First-principles data

Calculations on SiH$_2$I$_2$* → SiH$_2$I* + I* on Co/Si-terminated CoSi(100) with 0.6 iPr-dad per nm² (1.56 nm² cell, iPr-dad: 1,4-diisopropyl-1,4-diazabutadiene) with harmonic transition-state theory on optB88-vdW//rev-vdW-DF2 (remark: the same calculation in rev-vdW-DF2 missed its lab check on clean surfaces' barriers; an adsorbed state may be short-lived; it may split as it lands) yield a decadic logarithm of the forward rate coefficient in s⁻¹ at 200 °C of 11.5, a decadic logarithm of the forward rate coefficient in s⁻¹ at 300 °C of 11.7 and a decadic logarithm of the forward rate coefficient in s⁻¹ at 400 °C of 11.9.

Calculations on the reaction CH3N(CH3)CH2CH* → N(CH3)2* + CH2CH* on Ni/Si-terminated NiSi(010) (axes b < a < c) with harmonic transition-state theory on optB88-vdW//rev-vdW-DF2 (remark: the same calculation in rev-vdW-DF2 missed its lab check on barriers) yield a decadic logarithm of the forward rate coefficient in s⁻¹ at 200 °C of 6.2, a decadic logarithm of the forward rate coefficient in s⁻¹ at 300 °C of 7.6, a decadic logarithm of the forward rate coefficient in s⁻¹ at 400 °C of 8.6 and a log10 k$_b$ (s⁻¹ per site, unit coverages) at 300 °C of 2.4.

With harmonic transition-state theory on rev-vdW-DF2, we obtain for the reaction Mo(N(CH3)2)4(NH3)* → Mo(N(CH3)2)3(NH3)* + N(CH3)2* on Mo/N-terminated β-Mo2N(001) (remark: this method missed its lab check on barriers; only an estimate, as no saddle converged) a decadic logarithm of the forward rate coefficient in s⁻¹ at 200 °C of 12.0, a decadic logarithm of the forward rate coefficient in s⁻¹ at 300 °C of 12.2, a decadic logarithm of the forward rate coefficient in s⁻¹ at 400 °C of 12.3 and a log10 k$_b$ (s⁻¹ per site, unit coverages) at 300 °C of -0.9.

With harmonic transition-state theory on rev-vdW-DF2, we obtain for the reaction Ru(C6H6)(tmm)* + O* → Ru(cyclo[CCHCHCHCHCH])(tmm)* + OH* on Ru(0001) precovered with 10.1 O per nm² (1.59 nm² cell, tmm: trimethylenemethane) (remark: this method missed its lab check on clean surfaces' barriers; only an estimate, as no saddle converged; may be too fast, as any rise to the separated fragments isn't counted) a log10 k$_{fwd}$ (s⁻¹ per site, unit coverages) at 200 °C of 1.3, a log10 k$_{fwd}$ (s⁻¹ per site, unit coverages) at 300 °C of 3.4 and a log10 k$_{fwd}$ (s⁻¹ per site, unit coverages) at 400 °C of 4.8.

With harmonic transition-state theory on r2SCAN+rVV10//rev-vdW-DF2, we obtain for the reaction Ir(MeCp)(chd)* + O* → Ir(chd)* + cyclo[C(CH3)(O)CHCHCHCH]* on Ir(111) precovered with 5.0 O per nm² (1.61 nm² cell, chd: 1,3-cyclohexadiene) (remark: the same calculation in rev-vdW-DF2 missed its lab check on clean surfaces' barriers; the path may rise further; only an estimate, as no saddle converged; may be too fast, as any rise to the separated fragments isn't counted) a log10 k$_{fwd}$ (s⁻¹ per site, unit coverages) at 200 °C of -9.0, a log10 k$_{fwd}$ (s⁻¹ per site, unit coverages) at 300 °C of -4.9 and a log10 k$_{fwd}$ (s⁻¹ per site, unit coverages) at 400 °C of -2.1.

Calculations on the reaction HF* → F* + H* on Al-terminated RuAl(100) precovered with 14.9 F per nm² (simulation cell of 1.07 nm² in the surface plane) with harmonic transition-state theory on optB88-vdW//rev-vdW-DF2 (remark: the same calculation in rev-vdW-DF2 missed its lab check on clean surfaces' barriers; the surface itself rearranges; the layer rearranges into a higher form than its reference, and a lower one may exist) yield a decadic logarithm of the forward rate coefficient in s⁻¹ at 200 °C of 4.5, a decadic logarithm of the forward rate coefficient in s⁻¹ at 300 °C of 5.7, a decadic logarithm of the forward rate coefficient in s⁻¹ at 400 °C of 6.5, a log10 k$_b$ (s⁻¹ per site, unit coverages) at 300 °C of -2.6 and a log₁₀ of the reaction probability per gas-surface collision at 300 °C, without blocking by the layer of -6.0.

With harmonic transition-state theory on rev-vdW-DF2, we obtain for COOH* → CO* + OH* on Al-terminated Ni$_2$Al$_3$(10-11) (remark: this method missed its lab check on barriers) a decadic logarithm of the forward rate coefficient in s⁻¹ at 200 °C of 6.8, a decadic logarithm of the forward rate coefficient in s⁻¹ at 300 °C of 7.9, a decadic logarithm of the forward rate coefficient in s⁻¹ at 400 °C of 8.6 and a log10 k$_b$ (s⁻¹ per site, unit coverages) at 300 °C of -1.2.

Calculations on the reaction SiClI* → SiI* + Cl* on Mo/Si-terminated tetragonal MoSi2(110) with harmonic transition-state theory on rev-vdW-DF2 (remark: this method missed its lab check on barriers) yield a decadic logarithm of the forward rate coefficient in s⁻¹ at 200 °C of 7.8, a decadic logarithm of the forward rate coefficient in s⁻¹ at 300 °C of 8.6, a decadic logarithm of the forward rate coefficient in s⁻¹ at 400 °C of 9.2 and a log10 k$_b$ (s⁻¹ per site, unit coverages) at 300 °C of 7.1.

Calculations on N$_2$O* → NO* + N* on Mo(110) precovered with 10.7 CO/nm² (simulation cell of 1.12 nm² in the surface plane) with harmonic transition-state theory on rev-vdW-DF2 (remark: this method missed its lab check on clean surfaces' barriers; an adsorbed state may be short-lived; the barrier may be too high, as the path starts above the reactants' lowest state) yield a decadic logarithm of the forward rate coefficient in s⁻¹ at 200 °C of 7.0, a decadic logarithm of the forward rate coefficient in s⁻¹ at 300 °C of 8.2 and a decadic logarithm of the forward rate coefficient in s⁻¹ at 400 °C of 9.0.

With harmonic transition-state theory on optB88-vdW//rev-vdW-DF2, we obtain for the bond scission of adsorbed POF$_3$ that gives PF$_2$O* and F* on platinum (111) (remark: the same calculation in rev-vdW-DF2 missed its lab check on barriers; the saddle is mainly another motion than the bond's breaking) a decadic logarithm of the forward rate coefficient in s⁻¹ at 200 °C of 3.5, a decadic logarithm of the forward rate coefficient in s⁻¹ at 300 °C of 4.8, a decadic logarithm of the forward rate coefficient in s⁻¹ at 400 °C of 5.7, a log10 k$_b$ (s⁻¹ per site, unit coverages) at 300 °C of 7.6 and a log10 of the probability of reaction per surface impingement from the gas at 300 °C of -7.6.

Calculations on the HfSi(210) surface reaction SiH$_3$Br* → SiH$_3$* + Br* (Si-terminated slab, cell edges b < c < a) with harmonic transition-state theory on RPBE//rev-vdW-DF2 (remark: it probably has a faster way to split) yield a decadic logarithm of the forward rate coefficient in s⁻¹ at 200 °C of 7.9, a decadic logarithm of the forward rate coefficient in s⁻¹ at 300 °C of 8.8, a decadic logarithm of the forward rate coefficient in s⁻¹ at 400 °C of 9.4, a log10 k$_b$ (s⁻¹ per site, unit coverages) at 300 °C of 4.9 and a log10 of the probability of reaction per surface impingement from the gas at 300 °C of -1.0.

Calculations on the reaction HfHCp(NH)* → HfH(Cp)* + NH* on Hf/N-terminated HfN(100) with harmonic transition-state theory on r2SCAN+rVV10//rev-vdW-DF2 (remark: the same calculation in rev-vdW-DF2 missed its lab check on barriers) yield a decadic logarithm of the forward rate coefficient in s⁻¹ at 200 °C of -12.0, a decadic logarithm of the forward rate coefficient in s⁻¹ at 300 °C of -7.6, a decadic logarithm of the forward rate coefficient in s⁻¹ at 400 °C of -4.6 and a log10 k$_b$ (s⁻¹ per site, unit coverages) at 300 °C of 8.3.

With harmonic transition-state theory on rev-vdW-DF2, we obtain for the reaction CHC(O)CHC(O)O* + O* → CC(O)CHC(O)O* + OH* on Rh(100) (remark: this method missed its lab check on barriers) a log10 k$_{fwd}$ (s⁻¹ per site, unit coverages) at 200 °C of 2.3, a log10 k$_{fwd}$ (s⁻¹ per site, unit coverages) at 300 °C of 4.1, a log10 k$_{fwd}$ (s⁻¹ per site, unit coverages) at 400 °C of 5.4 and a log10 k$_b$ (s⁻¹ per site, unit coverages) at 300 °C of 3.0.

Calculations on the elementary step CHNH* → HCN* + H* on the Al/Cu-terminated θ-CuAl$_2$(101) surface with harmonic transition-state theory on RPBE//rev-vdW-DF2 yield a decadic logarithm of the forward rate coefficient in s⁻¹ at 200 °C of 0.4, a decadic logarithm of the forward rate coefficient in s⁻¹ at 300 °C of 2.6, a decadic logarithm of the forward rate coefficient in s⁻¹ at 400 °C of 4.2 and a log10 k$_b$ (s⁻¹ per site, unit coverages) at 300 °C of 4.3.

With harmonic transition-state theory on optB88-vdW//rev-vdW-DF2, we obtain for Ta(CH$_3$)$_2$Cl$_2$* + NH$_2$* formation from Ta(CH$_3$)$_2$(NH$_2$)Cl$_2$* on the (10-11) plane of ε-TaN with a terminating N layer (remark: the same calculation in rev-vdW-DF2 missed its lab check on barriers; a bond is so stretched that an adsorbate may be little more than its pieces) a decadic logarithm of the forward rate coefficient in s⁻¹ at 200 °C of 10.7, a decadic logarithm of the forward rate coefficient in s⁻¹ at 300 °C of 11.1 and a decadic logarithm of the forward rate coefficient in s⁻¹ at 400 °C of 11.5.

Calculations on the reaction cyclo[C(CH3)CH2CH2CHCH]* → MeCpH* + H* on Si-terminated ZrSi2(021) (axes c < a < b) (MeCpH: 1-methylcyclopentadiene) with harmonic transition-state theory on optB88-vdW//rev-vdW-DF2 (remark: the same calculation in rev-vdW-DF2 missed its lab check on barriers) yield a decadic logarithm of the forward rate coefficient in s⁻¹ at 200 °C of 1.9, a decadic logarithm of the forward rate coefficient in s⁻¹ at 300 °C of 3.9, a decadic logarithm of the forward rate coefficient in s⁻¹ at 400 °C of 5.2 and a log10 k$_b$ (s⁻¹ per site, unit coverages) at 300 °C of 3.1.

Calculations on dissociation of adsorbed CH$_3$CHCHC(CH$_3$)O into CH$_3$CCHC(CH$_3$)O* and H* on Al-terminated NiAl(100) with harmonic transition-state theory on r2SCAN+rVV10//rev-vdW-DF2 (remark: the same calculation in rev-vdW-DF2 missed its lab check on barriers) yield a decadic logarithm of the forward rate coefficient in s⁻¹ at 200 °C of 0.9, a decadic logarithm of the forward rate coefficient in s⁻¹ at 300 °C of 3.1, a decadic logarithm of the forward rate coefficient in s⁻¹ at 400 °C of 4.7, a log10 k$_b$ (s⁻¹ per site, unit coverages) at 300 °C of 2.3 and a log10 of the probability of reaction per surface impingement from the gas at 300 °C of 0.0.

With harmonic transition-state theory on rev-vdW-DF2, we obtain for the reaction Sc(acac)3* → Sc(CH3C(O)CHC(CH2)O)(acac)2* + H* on Al/Sc-terminated Al3Sc(111) precovered with 2.5 CH3CH(CH2)CH3 per nm² (2.03 nm² cell, acac: acetylacetonate) (remark: this method missed its lab check on clean surfaces' barriers; may be too fast, as any rise to the separated fragments isn't counted) a decadic logarithm of the forward rate coefficient in s⁻¹ at 200 °C of 3.3, a decadic logarithm of the forward rate coefficient in s⁻¹ at 300 °C of 5.1, a decadic logarithm of the forward rate coefficient in s⁻¹ at 400 °C of 6.3 and a log₁₀ of the reaction probability per gas-surface collision at 300 °C, without blocking by the layer of 0.0.

Calculations on H transfer from adsorbed Si$_3$H$_8$ to the surface, leaving adsorbed SiH$_3$SiHSiH$_3$, on Si-terminated C54-TiSi$_2$(111) already bearing 10.3 CH$_3$ per square nanometer (simulation cell of 1.36 nm² in the surface plane) with harmonic transition-state theory on optB88-vdW//rev-vdW-DF2 (remark: the same calculation in rev-vdW-DF2 missed its lab check on clean surfaces' barriers; the surface itself rearranges; it may split as it lands; the layer has a lower arrangement that the search missed; the layer rearranges into a lower form than its reference; may include a further rebuilding of the surface; the barrier may be too low, as DFT didn't follow the whole path) yield a decadic logarithm of the forward rate coefficient in s⁻¹ at 200 °C of -6.5, a decadic logarithm of the forward rate coefficient in s⁻¹ at 300 °C of -3.3 and a decadic logarithm of the forward rate coefficient in s⁻¹ at 400 °C of -1.1.

Calculations on the reaction SiH2SiH* → SiH2* + SiH* on Co/Si-terminated CoSi2(110) with harmonic transition-state theory on rev-vdW-DF2 (remark: this method missed its lab check on barriers; the barrier may be far too high, as the path may not begin at the reactant's lowest pose; no saddle, as the path falls straight to the products) yield a decadic logarithm of the forward rate coefficient in s⁻¹ at 200 °C of 5.2, a decadic logarithm of the forward rate coefficient in s⁻¹ at 300 °C of 6.6, a decadic logarithm of the forward rate coefficient in s⁻¹ at 400 °C of 7.6 and a log10 k$_b$ (s⁻¹ per site, unit coverages) at 300 °C of 7.1.

With harmonic transition-state theory on rev-vdW-DF2, we obtain for the surface reaction Me-amd(ads) + NH$_3$(ads) → HMe-amd(ads) + NH$_2$(ads) on Co(0001) (HMe-amd: N,N'-dimethylacetamidine, Me-amd: N,N'-dimethylacetamidinate) (remark: this method missed its lab check on barriers) a log10 k$_{fwd}$ (s⁻¹ per site, unit coverages) at 200 °C of 3.3, a log10 k$_{fwd}$ (s⁻¹ per site, unit coverages) at 300 °C of 4.7, a log10 k$_{fwd}$ (s⁻¹ per site, unit coverages) at 400 °C of 5.6 and a log10 k$_b$ (s⁻¹ per site, unit coverages) at 300 °C of 9.2.

With harmonic transition-state theory on r2SCAN+rVV10//rev-vdW-DF2, we obtain for the reaction Al(CH3CH(CH2)CH3)Cl* → Al(CH3CH(CH2)CH3)* + Cl* on Al/Cu-terminated η2-CuAl(001) (axes b < c < a) (remark: the same calculation in rev-vdW-DF2 missed its lab check on barriers) a decadic logarithm of the forward rate coefficient in s⁻¹ at 200 °C of 5.6, a decadic logarithm of the forward rate coefficient in s⁻¹ at 300 °C of 6.9, a decadic logarithm of the forward rate coefficient in s⁻¹ at 400 °C of 7.7 and a log10 k$_b$ (s⁻¹ per site, unit coverages) at 300 °C of 8.5.

Calculations on the reaction SiHCl$_3$* → SiHCl$_2$* + Cl* on Si-terminated NbSi$_2$(10-12) precovered with 7.8 CH$_3$ per nm² (simulation cell of 1.53 nm² in the surface plane) with harmonic transition-state theory on RPBE//rev-vdW-DF2 (remark: the surface itself rearranges; the barrier may be too high, as the path starts above the reactants' lowest state; the layer rearranges into a higher form than its reference, and a lower one may exist; may include a further rebuilding of the surface; the barrier may be too low, as DFT didn't follow the whole path; the reactant is unbound in this method, so this means little) yield a decadic logarithm of the forward rate coefficient in s⁻¹ at 200 °C of -18.2, a decadic logarithm of the forward rate coefficient in s⁻¹ at 300 °C of -12.8 and a decadic logarithm of the forward rate coefficient in s⁻¹ at 400 °C of -9.0.

With harmonic transition-state theory on r2SCAN+rVV10//rev-vdW-DF2, we obtain for the bond-breaking step that turns adsorbed SiCl$_2$F$_2$ into adsorbed SiCl$_2$F plus fluorine adatom on Si/Ti-terminated Ti$_5$Si$_3$(0001) (remark: the same calculation in rev-vdW-DF2 missed its lab check on barriers; run without spin, with rev-vdW-DF2's change with spin added; the program warned about an electronic state; the barrier may be too low, as DFT didn't follow the whole path; it probably has a faster way to split) a decadic logarithm of the forward rate coefficient in s⁻¹ at 200 °C of 10.3, a decadic logarithm of the forward rate coefficient in s⁻¹ at 300 °C of 10.7, a decadic logarithm of the forward rate coefficient in s⁻¹ at 400 °C of 11.0, a log10 k$_b$ (s⁻¹ per site, unit coverages) at 300 °C of -2.8 and a log10 of the probability of reaction per surface impingement from the gas at 300 °C of 0.0.